Task: estimate the PET-OMat-S (machine-learned potential) result for a Pb-on-Cd substitution (Pb$_{Cd}$) in Sr2PbO4-type Cd$_{2}$O$_{4}$Sn (site fraction 1/8).
Answer: substitution energy 0.37 eV

Q: What does BEEF-vdW give for a Sn-on-Al substitution (Sn$_{Al}$) (9-fold site) in Al$_{5}$Pd (I4/mcm) (site fraction 1/40)?
A: The substitution energy is 0.44 eV.

Task: estimate the r2SCAN meta-GGA result for a Ge-on-Sn substitution (Ge$_{Sn}$) in HfSnZr (P4/nmm) (site fraction 1/8).
Answer: substitution energy -0.57 eV

Task: estimate the PET-OMat-S (machine-learned potential) result for a Ni-on-Ir substitution (Ni$_{Ir}$) in Al$_{2}$IrLa (R3m) (site fraction 1/16).
Answer: substitution energy 0.98 eV

Task: estimate the PET-OMat-S (machine-learned potential) result for a Na-on-Ag substitution (Na$_{Ag}$) (site 1 of 2) in Ag$_{3}$BiSe$_{4}$ (I$\bar{4}$2m) (site fraction 1/12).
Answer: substitution energy -1.30 eV

Task: estimate the r2SCAN meta-GGA result for a Pb-on-Nb substitution (Pb$_{Nb}$) in L12 NbRu$_{3}$ (site fraction 1/8) (remark: doubtful).
Answer: substitution energy 2.99 eV

Task: estimate the r2SCAN+SOC result for a Nb-on-Ti substitution (Nb$_{Ti}$) (site 4 of 4) in CN$_{4}$Ti$_{8}$ (P$\bar{4}$m2) (site fraction 1/16).
Answer: substitution energy 0.71 eV

Q: What does DFT (PBEsol) give for Pt substituting for Ni (site 1 of 3) in Ni3Bi2Se2 (C2/m) (1 in 12)?
A: The substitution energy is -0.05 eV.

Task: estimate the WC result for a Ni-on-Co substitution (Ni$_{Co}$) in Al$_{9}$Co$_{2}$Sr (P6/mmm) (site fraction 1/4) (remark: doubtful: it includes the strain energy of another functional's geometry).
Answer: substitution energy 0.21 eV

Task: estimate the DFT-LDA result for a Ge-on-In substitution (Ge$_{In}$) (site 2 of 4) in As$_{4}$GaIn$_{3}$ (Amm2) (site fraction 1/12) (remark: doubtful: it includes the strain energy of another functional's geometry).
Answer: substitution energy 0.90 eV

Task: estimate the r2SCAN meta-GGA result for Na substituting for Cd in CsRbCd2Sb2 (P4mm) (1 in 8).
Answer: substitution energy -0.22 eV

Q: What does mBEEF give for a Ca-on-La substitution (Ca$_{La}$) (19-fold site) in La$_{2}$O$_{9}$SiTi$_{2}$ (C2/m) (site fraction 1/4) (remark: doubtful: it includes the strain energy of another functional's geometry)?
A: The substitution energy is 4.07 eV.

Task: estimate the AM05 result for a Pb-on-Mo substitution (Pb$_{Mo}$) in Mo$_{2}$NbTi (P4/mmm) (site fraction 1/16) (remark: doubtful: it includes the strain energy of another functional's geometry).
Answer: substitution energy 0.52 eV

Task: estimate the PET-MAD-S 1.6 (machine-learned potential) result for a Bi-on-Se substitution (Bi$_{Se}$) in PbSe$_{2}$ (Pa$\bar{3}$) (site fraction 1/16).
Answer: substitution energy 1.00 eV

Task: estimate the r2SCAN meta-GGA result for Ag substituting for Sn in NiAs-type PtSn (P63/mmc) (1 in 16).
Answer: substitution energy 1.20 eV

Task: estimate the r2SCAN+rVV10 result for a Ni-on-Au substitution (Ni$_{Au}$) (14-fold site) in Au$_{3}$CaY$_{2}$ (P4/mmm) (site fraction 1/12).
Answer: substitution energy 1.42 eV